Calculated properties

With r2SCAN on HSE06 geometries, we obtain for the carbon-magnesium pair (C_{N}–Mg_{B}) in hexagonal boron nitride (at the measured lattice, charge +1, spin 1/2, about Cs symmetry, nucleus: B with 3 N at 1.44 to 1.45 Å, 1.44 Å from the atom with the most spin, mean of 2 alike) an e²qQ/h for ¹¹B of 3.70 MHz and a net unpaired spin inside the atomic Voronoi polyhedron of 0.003 electrons.